Simulation summary

formula	space group	functional	zz component of the Mg electric-field-gradient tensor in its principal axis system [×10²¹ V/m²]	EFG asymmetry parameter η at the Mg site	modulus of the magnesium nuclear quadrupole coupling e²Qq/h [MHz]	highest ν_NQR(Mg) [MHz]
Ca5Mg	Cmmm	DFT (r2SCAN)	0.04	0.13	0.210	0.063